gaseous SnH2Me⁺, singlet, cation of: dihydrido(methyl)tin by ωB97X-D3(BJ) => distance from central Sn to ligand H 1.685 angstrom, Sn–C distance 2.090 angstrom, θ_min(C–Sn–H) 121 °, widest angle at tin between Sn–C and Sn–H bonds 122 °, H-Sn-H bond angle 117 °
gaseous SnH3(NCO)⁺, doublet, cation of: trihydrido(isocyanato)tin by ωB97X-D3(BJ) => distance from central Sn to ligand H 1.681 angstrom, Sn–N distance 2.227 angstrom, smallest ∠(H–Sn–H) 118 °, largest H–Sn–H bond angle 119 °, θ_min(H–Sn–N) 94 °, widest angle at tin between Sn–H and Sn–N bonds 98 °
gaseous SnHMe3, name: hydridotrimethyltin by ωB97X-D3(BJ) => distance from central Sn to ligand H 1.716 angstrom, distance from central Sn to ligand C 2.135 angstrom, smallest ∠(C–Sn–C) 109 °, largest C–Sn–C bond angle 110 °, θ_min(C–Sn–H) 109 °, widest angle at tin between Sn–C and Sn–H bonds 110 °
gaseous SnH3Me, name: trihydrido(methyl)tin by ωB97X-D3(BJ) => distance from central Sn to ligand H 1.705 angstrom, Sn–C distance 2.132 angstrom, C–Sn–H angle 110 °, H-Sn-H bond angle 109 °